Calculated properties

With a fit to the RPA's screening (on r2SCAN's bands), we obtain for PbMgI4 [P2/m] an inverse range of the screening of 1.13 Å⁻¹.
Calculations on LiPt2Al [Fm-3m] with r2SCAN+rVV10 yield a volume of 13 Å³/atom.
With PBEsol, we obtain for HfO2: polar orthorhombic HfO2 with 1 F, 1 Si and 1 H added, and 1 Hf removed, in charge state +2, structure d10086 an energy from the start of -1.08 eV.
With r2SCAN meta-GGA, we obtain for Ni3B12S8 [R-3m] a bulk modulus of 118 GPa.